oxygen vacancy with incorporated nitrogen near the interface between amorphous Al2O3 and the amorphous InGaZn4O7 beneath it, 0.7 Å from interface 1 on the amorphous Al2O3 side
functional: r2SCAN
remark: one site in one model; shallow levels aren't counted
Fermi-level-independent charge state in the band gap of amorphous InGaZn4O7: 0.00 e